* Tm3Ru2Ge3 in Cmcm, no. 63: DFT-r2SCAN nearest neighbours (Ru–Ge) 2.42 Å, nearest neighbours (Tm–Ge) 2.90 Å
* Sr2IrSn2 in C2/m, no. 12: DFT-r2SCAN interband ε2 (0.5 eV) 49, interband ε2 (0.75 eV) 25, interband ε2 (1 eV) 14, interband ε2 (1.25 eV) 15, interband ε2 (1.5 eV) 12, interband ε2 (2 eV) 13